First-principles data

a shorted capacitor of polar (Pca21) Hf0.5Zr0.5O2 (111) between Ru(0001) electrodes, 6 cation planes thick, ordered alloy, hcp Ru strained to fit the film, abrupt single-domain model, polarization counted from cubic fluorite, polarized from bottom to top, with one added H atom just above cation plane 4 from the bottom (by its place in the cubic fluorite), one per 45 Å², neutral cell; r2SCAN+rVV10 (remark: not checked against measurements); formation energy of the added H (relative to H2 at 0 K, uncorrected) 0.74 eV; number of electrons that the defect gives the bottom electrode's own atoms (Bader) 0.08; number of electrons that the defect gives the top electrode's own atoms (Bader) 0.23; Bader charge of the added H 0.61 e